DFT results

compound & symmetry & system & method & result \\
\hline
Nb2CuZn3 & P63/mmc & (10-10) surface, 13.0 Å film & DFT-PBEsol & surface energy 2.03 J m⁻² \\
orthorhombic MgB$_4$ & Pnma, no. 62 & Cu replacing B (6-fold site), substitution level 1/32 & DFT-r2SCAN & theoretical electronic gap between occupied and empty levels 0.000 eV \\